Calculated properties

Compound; Space group; System; Method; net magnetic moment μ [μ_B/atom]; experiment
triclinic CuV2O6; P-1; +1% uniaxial strain along [001]; r²SCAN+rVV10; 0.11; -
NaLi2MoF6; R-3; -1.5% uniaxial strain along [0001]; PBEsol; 0.30; -
TiCu; P21/m; on the lattice of TiPt; HSE06; 0.65; -
cubic CrIr3; Pm-3m; +2% uniaxial strain along [111]; optB86b-vdW; 0.31; -
AgNi2VS4; P-42m; +2.4% uniaxial strain along [110]; optB86b-vdW; 0.21; -
hexagonal TiSn; P6/mmm; -; r2SCAN; 0.41; -
hcp Ni; P63/mmc; +1.5% shear strain between [1-100] and [11-20]; MGGAC; 0.70; unstrained Ni (Fm-3m): saturation moment per atom = 0.6 μB (bulk value)
orthorhombic TiV; Cmmm; on the lattice of TiNb; HSE06; 1.50; -
tetragonal CrRh2Sn; I4/mmm; +2% uniaxial strain along [110], other dimensions held; rev-vdW-DF2+SOC; 0.00; -
tetragonal FePdPt2; P4/mmm; +1.5% uniaxial strain along [110], other dimensions held; LAK; 1.20; -
tetragonal CoNiGa2; P4/mmm; -; r²SCAN+SOC; 0.28; -
tetragonal Ag2CoBr4; I-42m; -; r2SCAN; 0.43; -
tetragonal NiRh2; I4/mmm; on the lattice of IrRh2; PBEsol+SOC; 0.29; -
trigonal Mn3Al2Sn; P-3m1; -; LDA; 0.70; -
orthorhombic WCoRu; Imm2; -; r2SCAN; 0.65; -
rhombohedral Mn4HgSTe4; R3m; on the lattice of Mg4HgSTe4; PBEsol; 1.99; -